Calculated properties

MACE-MPA-0 (machine-learned potential) gives AgAuBi2 (space group Immm) a Voigt–Reuss–Hill shear modulus of 11.39 GPa, an aggregate Young's modulus Y (VRH) of 31.88 GPa, a Poisson's ratio (Voigt–Reuss–Hill average) of 0.399, a longitudinal wave velocity of the polycrystalline aggregate of 2.443 km s⁻¹, a polycrystalline shear wave velocity of 1.001 km s⁻¹ and a θD from the mean sound velocity of 113.3 K. HSE gives YSc4AlN6 (space group Cm) a theoretical band gap of 1.25 eV. GGA-PBE gives FeTeS (space group P21/c) (uniaxial [010] strain of +2%, laterally clamped) a strain energy Es of 4.218 meV/atom and an axial stress under uniaxial loading (tensile positive) of 3.809 GPa. PET-OMAD-S (machine-learned potential) predicts that GaAl2NAs2 (space group Imm2) has a formation energy of -0.46 eV atom⁻¹. HSE gives a 2D sheet of SnGeBi4Se8 (biaxially strained in plane by -1.2%) a theoretical direct gap Eg,dir of 0.613 eV. GGA-PBE gives a 2D sheet of GeAsSe (uniaxially strained in-plane by +2%, normal to a shortest lattice vector) a strain energy Es of 1.258 meV/atom and a 2D uniaxial stress σ (positive in tension) of 0.502 N/m. revTPSS predicts that Na4Au2CSe (space group Amm2) has a theoretical band gap of 0.00 eV. PBE+D3(BJ) predicts that CdCl2-type anhydrous magnesium chloride has a compression modulus of 23 GPa.